{"compound": "InPdLu", "space_group": "P-62m", "method": "r2SCAN meta-GGA", "net magnetic moment μ [μB/atom]": 0.00}
{"compound": "Lu2In", "space_group": "P63/mmc", "method": "r2SCAN meta-GGA", "remark": "the magnetic order is undecided", "net magnetic moment μ [μB/atom]": 0.13}
{"compound": "AlRh4Mg3", "space_group": "P4/mmm", "method": "r2SCAN meta-GGA", "net magnetic moment μ [μB/atom]": 0.00}
{"compound": "TiLaNaO4", "space_group": "P4/nmm", "method": "r2SCAN meta-GGA", "net magnetic moment μ [μB/atom]": 0.00}
{"compound": "GeS2", "space_group": "I-42d", "method": "HSE06 hybrid DFT", "net magnetic moment μ [μB/atom]": 0.00}
{"compound": "Sr16Sc7TiW8O48", "space_group": "P-1", "method": "r2SCAN+U", "remark": "the magnetic order is undecided", "net magnetic moment μ [μB/atom]": 0.11}
{"compound": "InPt3Mg2", "space_group": "Cmmm", "method": "r2SCAN+rVV10", "net magnetic moment μ [μB/atom]": 0.00}
{"compound": "Sc23BiBa24O60", "space_group": "Pm", "method": "r2SCAN meta-GGA", "net magnetic moment μ [μB/atom]": 0.00}
{"compound": "Ga17O42As6P", "space_group": "P1", "method": "r2SCANh", "net magnetic moment μ [μB/atom]": 0.00}
{"compound": "ScRhGe", "space_group": "Pnma", "method": "r2SCAN+rVV10", "net magnetic moment μ [μB/atom]": 0.00}
{"compound": "Sc4SbTe3", "space_group": "P63/mmc", "method": "r2SCAN+rVV10", "net magnetic moment μ [μB/atom]": 0.00}
{"compound": "GaTa", "space_group": "Pnma", "method": "r2SCAN meta-GGA", "net magnetic moment μ [μB/atom]": 0.00}
{"compound": "Lu7Nb8MoC16", "space_group": "P-1", "method": "r2SCAN meta-GGA", "net magnetic moment μ [μB/atom]": 0.00}
{"compound": "Zn2HgMgSe4", "space_group": "I-42m", "method": "HSEsol", "net magnetic moment μ [μB/atom]": 0.00}
{"compound": "Cu3Ga", "space_group": "P63/mmc", "method": "r2SCAN meta-GGA", "net magnetic moment μ [μB/atom]": 0.00}
{"compound": "Cu3Si", "space_group": "P63/mmc", "method": "r2SCAN meta-GGA", "net magnetic moment μ [μB/atom]": 0.00}
{"compound": "Li4Ce3Ge4", "space_group": "Immm", "method": "r2SCAN+rVV10", "net magnetic moment μ [μB/atom]": 0.00}
{"compound": "monoclinic Mo4O11", "method": "r2SCAN meta-GGA", "net magnetic moment μ [μB/atom]": 0.00}
{"compound": "Nb7B6C3", "space_group": "Cmmm", "method": "r2SCAN meta-GGA", "net magnetic moment μ [μB/atom]": 0.00}
{"compound": "AlB2-type VB2", "method": "r2SCAN meta-GGA", "net magnetic moment μ [μB/atom]": 0.00}
{"compound": "Ir2Tb2Si", "space_group": "C2/c", "method": "r2SCAN meta-GGA", "remark": "4f moments left out", "net magnetic moment μ [μB/atom]": 0.00}
{"compound": "Zr8ON2", "space_group": "C2/m", "method": "r2SCAN+rVV10", "net magnetic moment μ [μB/atom]": 0.00}
{"compound": "cubic antiperovskite CuMn3N", "method": "r2SCAN meta-GGA", "remark": "the magnetic order is undecided", "net magnetic moment μ [μB/atom]": 2.14}
{"compound": "MoSn8Al15O32", "space_group": "P1", "method": "r2SCAN meta-GGA", "remark": "the magnetic order is undecided", "net magnetic moment μ [μB/atom]": 0.02}
{"compound": "AgGaS2", "space_group": "P3m1", "method": "r2SCAN meta-GGA", "net magnetic moment μ [μB/atom]": 0.00}
{"compound": "SnSc16Ge15O56", "space_group": "R-3m", "method": "r2SCAN meta-GGA", "net magnetic moment μ [μB/atom]": 0.00}
{"compound": "InZnCa", "space_group": "Pnma", "method": "r2SCAN meta-GGA", "net magnetic moment μ [μB/atom]": 0.00}
{"compound": "Co2FeB", "space_group": "Pnma", "method": "r2SCAN meta-GGA", "net magnetic moment μ [μB/atom]": 1.39}
{"compound": "PuTa2Ru3", "space_group": "P4/mmm", "method": "r2SCAN meta-GGA", "net magnetic moment μ [μB/atom]": 0.00}
{"compound": "TiSc4N4", "space_group": "I4/m", "method": "r2SCAN meta-GGA", "net magnetic moment μ [μB/atom]": 0.00}
{"compound": "CdSiP2", "space_group": "P-4m2", "method": "r2SCAN+rVV10", "net magnetic moment μ [μB/atom]": 0.00}
{"compound": "Al2CuTc", "space_group": "P4/mmm", "method": "r2SCAN meta-GGA", "net magnetic moment μ [μB/atom]": 0.00}